Simulation summary

[r²SCAN+rVV10] Mg27Te16Se7S4 (space group F-43m): shear modulus = 38 GPa, Young's modulus = 92 GPa
[HSE06+D3] LiCd3InS5 (space group Pm): formation energy = -0.81 eV/atom
[HSE06] Ti2Sc2LiN5 (space group P-1): volume = 10.2 Å³/atom
[r²SCAN+rVV10] W4TaRbS10 (space group Amm2): bulk modulus = 40 GPa
[r²SCAN+rVV10] Sn2In3ScHg2S12 (space group C2/m): shear modulus = 22 GPa, Young's modulus = 58 GPa
[r²SCAN+rVV10] Ga2Al3Sb5 (space group Imm2), (100) surface: surface energy = 0.74 J/m2
[r2SCAN] Zr26Ca2Na8N39 (space group P1): shear modulus = 79 GPa, Young's modulus = 197 GPa
[r2SCAN] WAcO4 (space group Cmcm): magnetic moment = 0.00 μB/atom
[band alignment in G0W0 (on r²SCAN's bands)] calcium ferrite-type magnesium aluminium oxide, (001) surface: ionisation energy by G0W0 at the most stable face = 9.62 eV, electron affinity by G0W0 at the most stable face = 0.78 eV
[r2SCAN] Cd8K16OTe15 (space group Pmn2_1), (010) surface (remark: on (010), next to K and O): barrier to splitting gaseous H2 in r2SCAN = 0.01 eV, barrier to splitting adsorbed H2 in r2SCAN = 0.14 eV, transition-state energy for splitting H2 in r2SCAN = 0.01 eV, energy of H2's fragments side by side in r2SCAN = -0.17 eV
[r2SCAN] Zr2ScRbO6 (space group P-31m): shear modulus = 29 GPa, Young's modulus = 73 GPa
[r2SCAN] Hf8N (space group P2/m), (101) surface: surface energy = 2.01 J/m2
[r²SCAN+rVV10] SrCaHf2O6 (space group P42/nmc): density = 7.35 g/cm³, energy above competing phases = 8 meV/atom, cohesive energy = 7.17 eV/atom
[r2SCAN] TlCd8Ag2La (space group I4_1/amd): volume = 22.3 Å³/atom
[r2SCAN] Zn8Ni24N7 (space group Pm-3m): shear modulus = 67 GPa, Young's modulus = 183 GPa
[RPBE] Y2TeSe (space group R3m), (01-12) surface: adsorption energy of N by RPBE = -1.10 eV